Computed values

## Ag2CuAsO4 (P1)
HSE06 hybrid DFT results
calculated largest energy gap near the Fermi level: 1.144 eV
calculated E_gap (HOMO-LUMO): 1.144 eV

## Zn3In (Cmcm), (110) surface, 9.7 Å film
DFT (PBEsol) results
surface energy per unit area: 0.70 J m-2

## hexagonal Ga3Pd2RhMg3 (P-62m, no. 189), Mg-site Sn (SnMg), 1 in 9
DFT-LDA results
density of electronic states g(E) within roughly 0.4 eV on either side of the Fermi level: 0.388 states/eV per atom

## Zr4NiGa (I422), (100) surface, 10.0 Å film
MACE-MPA-0 (machine-learned potential) results
surface energy per unit area: 1.80 J m-2

## TiNbMo14 (Cmmm)
r2SCAN meta-GGA results
density of electronic states g(E) within roughly 0.4 eV on either side of the Fermi level: 0.527 states/eV per atom

## RuPdGa2 (P4/mmm), (110) surface, 10.8 Å film
HSE06 hybrid DFT results
remark: doubtful
density of electronic states g(E) within roughly 0.2 eV on either side of the Fermi level: 0.326 states/eV per atom

## trigonal Ag7Cu2 (P-31m, no. 162)
r²SCAN+D4 results
density of electronic states g(E) within roughly 0.4 eV on either side of the Fermi level: 0.246 states/eV per atom

## orthorhombic ZnSn2O3 (Pmmn, no. 59), freestanding sheet, 1 layer
HISS results
electron affinity χ: 2.27 eV